Calculated properties

Lu3Pd2Ga9 in #71, r2SCAN-optimized geometry with lattice parameters a < b < c | r2SCAN + spin-orbit coupling | ballistic conductance per area (across the (111) plane): 0.224 ×10¹⁵ S/m²
diamond-cubic germanium, Ge self-interstitial (Ge_{i}), most favourable atomic arrangement for each defect charge | DD-r2SCAN | isotropic principal value of the elastic dipole (positive if it expands the crystal) (charge +2, Fermi level at the valence band top): 11.5 eV
r-TiO2 (rutile phase), (100) film strained 50% of the way to the lattice of RhO2, space group Pnn2, the ideal rutile cell's axes | PBEsol on r2SCAN+rVV10 geometries (remark: this method missed its lab check) | optical permittivity along a: 7.62 | optical permittivity along b: 7.55 | optical permittivity along c: 8.76
Cl-covered Cu(110) at a coverage of 16.7 Cl atoms/nm², starting from the clean surface, A = 0.72 nm² per surface cell | r2SCAN+rVV10 (remark: a rebuilt layer, which a real surface needn't reach) | mean Bader charge (added Cl bonded to 4 Cu): -0.53 e | mean Cl-Cu bond length (added Cl bonded to 4 Cu): 2.415 Å